Calculated properties

WC gives LaCu2 (P6/mmm) a bulk modulus B0 of 82 GPa.